Simulation summary

Compound & Space group & System & Method & Remark & Result & lab value \\
\hline
LiBaSr$_{3}$B$_{3}$N$_{6}$ & R$\bar{3}$m, No. 166 & - & DFT-r2SCAN & - & average volume per atom 15.3 Å³ per atom & - \\
Zr6AuZn & Pm-3 & - & DFT-PBEsol & - & density of states within about 0.2 eV of the Fermi energy 1.077 states/eV per atom & - \\
C$_{4}$Cl$_{4}$S$_{3}$ & P$\bar{1}$, No. 2 & +0.75% (001) biaxial strain & DFT (LDA) & - & calculated lowest direct band-gap energy E$_{dir}$ 1.782 eV & - \\
CaRhFeP2 & I-4m2 & - & DFT (LDA) & - & density of states within about 0.2 eV of the Fermi energy 0.487 states/eV per atom & - \\
K$_{4}$Na$_{2}$SbBi & P$\bar{6}$m2, No. 187 & - & PET-MAD-S 1.6 (machine-learned potential) & - & lowest zone-centre optic mode frequency (negative when imaginary) 38.38 cm-1 & - \\
MgAg$_{2}$Zn$_{6}$ & C2/m, No. 12 & - & DFT-HSE06 & - & density of states within about 0.2 eV of the Fermi energy 0.213 states/eV per atom & - \\
Rb$_{2}$PbSb$_{2}$ & Ibam, No. 72 & - & DFT-r2SCAN & doubtful & orientationally averaged effective hole mass (harmonic average) 1.050 m_0 & - \\
C$_{2}$Cl$_{4}$N$_{3}$P & Cmcm, No. 63 & - & HSE06+D3(BJ) & - & calculated lowest direct band-gap energy E$_{dir}$ 4.889 eV & - \\
Cu6ZnO8 & Fm-3m & - & SevenNet-l3i5 (machine-learned potential) & - & K$_{0}$ 141 GPa & - \\
NaPtO6I & P312 & - & DFT-PBEsol & - & elastic stiffness coefficient c$_{13}$ 22.54 GPa; elastic stiffness coefficient c$_{33}$ 46.26 GPa; elastic stiffness coefficient c$_{44}$ 17.34 GPa; polycrystalline Poisson's ratio ν (Hill average) 0.280; polycrystalline longitudinal sound velocity 4.184 km/s; v$_{t}$ (polycrystal) 2.313 km/s & - \\
Sc$_{6}$CuTeSe & P$\bar{6}$2m, No. 189 & - & MACE-MPA-0 (machine-learned potential) & - & average volume per atom 21.0 Å³ per atom & - \\
NaAg2LaP2 & P-3m1 & - & PET-OMAD-S (machine-learned potential) & - & K$_{0}$ 48 GPa & - \\
Y$_{2}$Zr$_{2}$Se$_{7}$ & C2/m, No. 12 & - & MACE-MPA-0 (machine-learned potential) & - & enthalpy of formation -1.43 eV atom⁻¹ & - \\
Fe$_{6}$GaGe & P4/mmm, No. 123 & - & TM & - & enthalpy of formation -0.21 eV atom⁻¹ & - \\
La2Ag3AlSn4 & P-4m2 & - & DFT-r2SCAN & - & average volume per atom 24.6 Å³ per atom & - \\
La2PdPtGe2N2 & P-4m2 & -1.6% uniaxial strain along [110] & DFT-PBEsol & - & average volume per atom 17.0 Å³ per atom & - \\
TaAg & Cmme & - & DFT-r2SCAN & - & D$_{calc}$ 13.61 g/cc; mean distance to the closest neighbouring atom 2.819 angstrom; lattice constant a 3.552 angstrom; b-axis lattice constant 4.379 angstrom; cell length c 9.061 angstrom; ⟨d⟩ from the Ag site to its 12 NNs 2.954 angstrom & - \\
Co2In2SnSb & R3m & - & r²SCAN+rVV10 & - & average volume per atom 19.1 Å³ per atom & - \\
ScRu$_{2}$Sb$_{2}$ & I4/mmm, No. 139 & - & DFT-r2SCAN & - & enthalpy of formation -0.26 eV atom⁻¹ & - \\
InS & Pnnm & - & DFT-HSE06 & - & calculated electronic band gap 2.55 eV & band gap 2.07 eV (β, orthorhombic, indirect) \\
AgCuHgSnS$_{4}$ & I$\bar{4}$, No. 82 & - & WC & doubtful: it includes the strain energy of another functional's geometry & enthalpy of formation -0.29 eV atom⁻¹ & - \\
HgMnSSe & Cm & - & SevenNet-l3i5 (machine-learned potential) & - & K$_{0}$ 48 GPa & - \\
Ti$_{4}$NiAg & P4/mmm, No. 123 & - & PET-OMat-S (machine-learned potential) & - & enthalpy of formation -0.19 eV atom⁻¹ & - \\
FrCrSe2 & R-3m & - & DFT-r2SCAN & - & enthalpy of formation -1.01 eV atom⁻¹ & - \\
Ba$_{2}$AcLaO$_{4}$I$_{2}$ & Pm, No. 6 & Amm2 ordered phase, 71% dissimilar pairs & DFT-HSE06 & - & total energy minus that of the Amm2 configuration in which 53% of pairs are unlike -11.16 meV/atom & - \\
lithium ytterbium sulfide & R$\bar{3}$m, No. 166 & - & BEEF-vdW & - & K$_{0}$ 54 GPa & - \\
Fr$_{2}$TeCl$_{6}$ & Fm$\bar{3}$m, No. 225 & +2.4% (110) biaxial strain & LAK & - & median ħω of optical transitions 7.294 eV; strain energy per atom 2.656 meV/atom; avg. in-plane stress (+ = tension) 0.626 GPa & - \\
Nb$_{4}$Mn$_{4}$Ni$_{4}$Tl$_{3}$Ga & P$\bar{4}$3m, No. 215 & - & DFT-PBEsol & not the ground state & average volume per atom 14.5 Å³ per atom & - \\
Ta$_{4}$W$_{2}$Mo$_{3}$ & P$\bar{3}$m1, No. 164 & - & SOGGA & - & density of states within about 0.2 eV of the Fermi energy 0.576 states/eV per atom & - \\
AuAgIn$_{2}$ & P3m1, No. 156 & P = 4 GPa & DFT-r2SCAN & - & average volume per atom 20.1 Å³ per atom & - \\
Hg2Ge2PAs3 & C2 & C2 order with 42% unlike pairs & SevenNet-l3i5 (machine-learned potential) & - & G$_{H}$ 18.26 GPa; modulus of elasticity (Hill average) 49.61 GPa; maximum zone-centre vibrational frequency of the computational cell 301.5 cm-1; total energy minus that of the C2 configuration in which 50% of pairs are unlike 3.550 meV/atom; polycrystalline Poisson's ratio ν (Hill average) 0.358; polycrystalline longitudinal sound velocity 3.579 km/s & - \\
Ba$_{2}$SrCu$_{3}$As$_{3}$ & R32, No. 155 & R32 ordered phase, 67% dissimilar pairs & optB88-vdW & - & density of states within about 0.4 eV of the Fermi energy 0.287 states/eV per atom & - \\